Simulation summary

amorphous Ge18As12Te46.9Se23.1 by r2SCAN+D3 (remark: a learned potential made the glass) -> formation energy E_f 0.00392 eV atom⁻¹